Computed values

Calculations on the band of the torsion of OH bonded to Si (mixed with the bend of OH bonded to Hf; 2 modes per cell) at the reacting site after the step Hf-O-H* + SiCl4 → Hf-O-SiCl3* + HCl (earlier: HfCl4 binds at O-H and loses Cl as HCl, then H2O replaces the grafted group's Cl with OH, releasing HCl (three times)) on alpha-cristobalite SiO2 (101) surface carrying 4.9 × 10¹⁴ single silanols/cm² (lateral cell size 1.6 nm²) with r²SCAN+rVV10 (remark: not checked against measurements; the product may have lower forms) yield an integrated IR absorption intensity per cell, polarised along the surface normal of 13 km/mol.

With PBEsol, we obtain for the band of the Ge-Si stretch of SiH3 bonded to Ge (mixed with the motion of the slab's own bonds; one mode per cell) at the reacting site after the step SiH3Cl(g) → SiH3* + Cl* (at the two atoms of one dimer (bare Ge and bare Ge)) on otherwise H-covered Si(001)-2×1 (2.4 nm² cell) (remark: not checked against measurements; the product may have lower forms; rough, from few k-points) a sum of the two in-plane components of the infrared intensity per cell of 0.4 km/mol.

Calculations on the band of the antisymmetric N-H stretch of weakly hydrogen-bonded NH2 bonded to Si (one mode per cell) at the reacting site after the step N-H* + HfCp(NMe2)3 → N-Hf(C5H5)(NMe2)2* + HNMe2 on β-Si3N4(0001) with 6.0 NH2/nm² and 6.0 NH/nm² (lateral cell size 1.5 nm²) with r²SCAN+rVV10 (remark: not checked against measurements; the product may have lower forms) yield an integrated IR absorption intensity per cell, polarised along the surface normal of 6.7 km/mol.

Calculations on the band of the bend of OH bonded to Hf (one mode per cell) at the reacting site before the step O-H* + SiMe2(NMe2)2 → O-SiMe2(NMe2)* + HNMe2 on hydroxylated monoclinic HfO2(-111), with 2.3 terminal OH and 2.3 bridging OH per nm² (1.3 nm² cell) with PBEsol (remark: not checked against measurements) yield an integrated IR absorption intensity per cell, polarised along the surface normal of 18 km/mol.

With r²SCAN+rVV10, we obtain for the band of the Si-H stretch of SiH bonded to three C (the higher in wavenumber of 2 such; 2 modes per cell) at the reacting site after the step Si-H* + HfCl4 → Si-HfCl3* + HCl on 4H-SiC(0001) with one Si–H bond at every outermost Si atom (lateral cell size 1.0 nm²) (remark: not checked against measurements; the product may have lower forms) an integrated IR absorption intensity per cell, polarised along the surface normal of 13 km/mol.

Calculations on the band of the bend of OH bonded to two Al (the highest in wavenumber of 3 such; 8 modes per cell) at the reacting site before the step O-H* + HfI4 → O-HfI3* + HI on hydroxylated (0001) surface of α-Al2O3 at a bridging OH coverage of 15.3 nm⁻² (lateral cell size 1.4 nm²) with r²SCAN+rVV10 (remark: not checked against measurements) yield an integrated IR absorption intensity per cell, polarised along the surface normal of 67 km/mol.